DFT results

r²SCAN+rVV10 run on α-cristobalite SiO2(101) surface with 4.9 single silanols/nm², etch step (*O)TiF3 + H2O(g) → *OH + TiF3(OH)(g) (H2O breaking the last Ti-O back bond; once the site has reacted with 2 HF; Ti in place of the reacting Si atom; the site also has a dative bond to *OH), computational cell spanning 1.63 nm² in the surface plane finished: change in zero-point energy upon adsorption, before reaction = 0.09 eV, zero-point correction ΔE_ZPE to the energy of reaction from isolated reactants to isolated products = -0.03 eV
r²SCAN+rVV10 run on hydroxylated rutile-phase SnO2(110) bearing 4.7 terminal and 4.7 bridging OH groups per nm², reaction O-H* + SnEt4 → O-SnEt3* + C2H6 (first ligand exchange), cell cross-section 1.29 nm² parallel to the surface (remark: sensitive to the slab's thickness) finished: change in zero-point energy on adsorption, before reaction = -0.01 eV
r²SCAN+rVV10 run on clean titanium (0001) surface, reaction N2H4 → NH2* + NH2* (dissociative adsorption), cell cross-section 1.19 nm² parallel to the surface (remark: r2SCAN+rVV10's magnetism here may be an artefact) finished: change in zero-point energy on adsorption, before reaction = 0.06 eV, zero-point vibrational contribution to the energy of reaction, with the separated reactants as the zero of energy and the product as the final state = -0.15 eV
r²SCAN+rVV10 run on hydroxylated anatase TiO2(001), with 4.7 terminal OH per nm², etch step *Ti + *OH + HF(g) → *Ti-F + H2O(g) (HF turning OH into H2O), 1.28 nm² cell finished: ZPVE correction to the adsorption energy before reaction = 0.08 eV, reaction ZPE change, ΔZPE_rxn (separated products minus separated reactants) = 0.00 eV